Computed values

## GaN, Ni interstitial, charge +2, spin 1, about C3v symmetry, nucleus: Ga with 4 N at 1.93 to 2.01 Å, 4.07 Å from the atom with the most spin, mean of 3 alike
PBEsol on HSE06 geometries results
⁶⁹Ga quadrupole coupling constant: 22.4 MHz
net spin within the atom's Voronoi cell: 0.019 electrons